alpha-Sr₂VO₄(001) surface, 19.1 Å film
functional: GGA-PBE
average nearest-neighbor distance: 2.123 Å
slab thickness between the outermost nuclei: 16.77 Å
minimum nearest-neighbour distance: 1.915 Å

hcp Lu(0001) surface, 5.5 Å film
functional: GGA-PBE
average nearest-neighbor distance: 3.298 Å
slab thickness between the outermost nuclei: 2.606 Å
minimum nearest-neighbour distance: 3.298 Å

CaF2-type NiSi₂(111) surface, 15.5 Å film
functional: DFT-LDA
average nearest-neighbor distance: 2.304 Å
slab thickness between the outermost nuclei: 13.73 Å
minimum nearest-neighbour distance: 2.280 Å

TaNb₂N₃(10-10) surface (space group R32), 5.9 Å film
functional: GGA-PBE
average nearest-neighbor distance: 2.118 Å
slab thickness between the outermost nuclei: 4.253 Å
minimum nearest-neighbour distance: 2.046 Å